Task: estimate the DFT-r2SCAN result for the copper molybdenum oxide Cu₂MoO₆ (space group P4₂/mnm).
Answer: magnetic moment 0.00 Bohr magnetons per atom

Task: estimate the a test of r2SCAN+rVV10's magnetic order (no splitting calculated) result for Mn₂RhH₄Br (space group P-4m2) (remark: not an altermagnet).
Answer: average altermagnetic splitting ⟨ΔE⟩ from HSE06 0.000 eV

Q: What does r2SCAN+U give for the copper nickel oxide CuNi₃O₄ (space group C2/m)?
A: The shear modulus of elasticity is 84 GPa and the Young modulus is 221 GPa.

Task: estimate the r2SCAN+rVV10 result for the zirconium cobalt nickel phosphide ZrCoNi₂P (space group Cmce).
Answer: crystal density 7.89 g/cm3, ΔE vs. competing phases 58 meV atom⁻¹, cohesive energy Ec 5.59 eV per atom and DOS at the Fermi level 0.62 per eV per atom

Task: estimate the r2SCAN+rVV10 result for B2 RuGa (space group Pm-3m).
Answer: magnetic moment 0.00 Bohr magnetons per atom

Q: What does a learned potential, on a structure that the potential relaxed and DFT didn't give for the yttrium scandium hafnium selenide YScHfSe₅ (space group Pnma)?
A: The equilibrium volume V0 from ML force field relaxation only (no DFT relaxation) is 25.73 Å3/atom, the formation energy from a machine-learning potential on its own relaxed structure without DFT relaxation is -1.802 eV per atom and the ML-potential decomposition energy (negative if stable, structure relaxed by the potential and not by DFT) is 76 meV atom⁻¹.

Q: What does r2SCAN+U give for the hafnium tungsten oxide HfW₂O₅ (space group Cmcm)?
A: The formation enthalpy is -2.28 eV per atom.

Task: estimate the DFT-r2SCAN result for AuScO (space group P-1).
Answer: formation enthalpy -2.35 eV per atom

Task: estimate the DFT-HSE06 result for the cobalt titanium oxide CoTiO₃ (space group R3c).
Answer: average altermagnetic splitting ⟨ΔE⟩ from HSE06 0.029 eV

Task: estimate the DFT-r2SCAN result for LaHfFe2 (space group P3m1).
Answer: formation enthalpy 0.09 eV per atom

Q: What does DFT-r2SCAN give for Sr2TaMoO6 (space group I4/m)?
A: The V/N is 13.0 Å3/atom.

Task: estimate the DFT-r2SCAN result for Sc3MgSi (space group I4/mmm).
Answer: formation enthalpy -0.38 eV per atom

Task: estimate the DFT-r2SCAN result for the molybdenum silver silicide MoAgSi₂ (space group P4/nmm).
Answer: crystal density 7.30 g/cm3, ΔE vs. competing phases 247 meV atom⁻¹, cohesive energy Ec 4.57 eV per atom and DOS at the Fermi level 0.53 per eV per atom

Task: estimate the DFT-r2SCAN result for Tl2YTaO7 (space group Cmmm) (no spin).
Answer: formation enthalpy -2.24 eV per atom

Q: What does DFT-r2SCAN give for intermetallic Mn₄Ga (space group R-3m)?
A: The magnetic moment is 0.00 Bohr magnetons per atom.

Q: What does DFT-r2SCAN give for a (110)-oriented surface of LiZr₂Co₄Pd₂In₃ (space group Immm)?
A: The surface energy per unit area is 1.75 J/m².